Crystal & Symmetry & Functional & Result \\
\hline
NbP$_{2}$S$_{8}$ & P-4n2 & r2SCAN & elastic stiffness constant C$_{11}$ 49.7 GPa; elastic stiffness constant C$_{12}$ 13.8 GPa; elastic stiffness constant C$_{13}$ 8.7 GPa; elastic stiffness constant C$_{33}$ 11.4 GPa; elastic stiffness constant C$_{44}$ 3.6 GPa; elastic stiffness constant C$_{66}$ 12.1 GPa \\
rubidium manganese bromide & P6$_{3}$/mmc & r2SCAN+U+rVV10 and HSE06 & electronic dielectric constant 3.18; ionic dielectric constant 6.46; index of refraction 1.78; linear birefringence 0.049; R (below E$_{g}$) 0.079; electronic contribution to the polarizability 15.4 Å³ per formula unit \\